Al1 Ga1 Sb2 (space group P-4m2), Pt_Al center, chemically ordered alloy by DD-RSH-CAM → nearest-neighbor Pt-Sb distance (charge state 0) 2.57 Å, Pt dopant offset from the lattice site at q = 0 0.13 Å, nearest-neighbor Pt-Sb distance (charge state -1) 2.56 Å, Pt dopant offset from the lattice site at q = -1 0.07 Å, nearest-neighbor Pt-Sb distance (charge state -2) 2.57 Å, Pt dopant offset from the lattice site at q = -2 0.07 Å